Computed values

r²SCAN run on ordered Ta₀.₈Nb₀.₂Mo [P4/mmm, #123], +1.5% shear strain between [100] and [001] finished: density of states within about 0.2 eV of the Fermi level = 0.647 states/eV per atom, energy relative to the unstrained cell = 0.407 meV/atom, shear stress = 0.721 GPa
LDA run on Ni₄Nb [R-3m, #166] finished: density of states within about 0.2 eV of the Fermi level = 1.655 states/eV per atom, spin polarisation near the Fermi level = -52.59 %, largest spin moment on one atom = 0.552 μB